{"compound": "dissociation of adsorbed CH3OH into adsorbed CH3O and H on the Rh(111) surface precovered with 1.9 MeCp ligands per nm²", "system": "surface cell area 1.57 nm²", "method": "harmonic transition-state theory on optB88-vdW//rev-vdW-DF2", "remark": "the same calculation in rev-vdW-DF2 missed its lab check on clean surfaces' barriers; any barrier to entering the layer is left out", "log10(reaction probability per collision from the gas) at 300 °C, site blocking by the layer ignored": -3.0}
{"compound": "the reaction Ir(Me-amd)(CO)2* → Ir(CO)2* + Me-amd* on Ir(111) precovered with 1.9 Me-amd per nm²", "system": "1.61 nm² cell, Me-amd: N,N'-dimethylacetamidinate", "method": "harmonic transition-state theory on RPBE//rev-vdW-DF2", "remark": "DFT didn't follow the whole path; may be too fast, as any rise to the separated fragments isn't counted", "log10(reaction probability per collision from the gas) at 300 °C, site blocking by the layer ignored": -13.0}
{"compound": "(CH3)2NNH2(ads) → CH3N(CH2)NH2(ads) + H(ads) on acetylacetonate-covered Ru(0001) (2.5 ligands/nm²)", "system": "1.59 nm² cell, acac: acetylacetonate", "method": "harmonic transition-state theory on RPBE//rev-vdW-DF2", "remark": "any barrier to entering the layer is left out; may be too fast, as any rise to the separated fragments isn't counted", "log10(reaction probability per collision from the gas) at 300 °C, site blocking by the layer ignored": -12.7}
{"compound": "reaction Mo((CH3)3CN)2Cl2* → Mo((CH3)3CN)2Cl* + Cl* on Mo(110) precovered with 5.7 CH3 per nm²", "system": "surface cell area 1.75 nm²", "method": "harmonic transition-state theory on optB88-vdW//rev-vdW-DF2", "remark": "the same calculation in rev-vdW-DF2 missed its lab check on clean surfaces' barriers; the saddle has no imaginary mode on a rigid slab; may be too fast, as any rise to the separated fragments isn't counted", "log10(reaction probability per collision from the gas) at 300 °C, site blocking by the layer ignored": 0.0}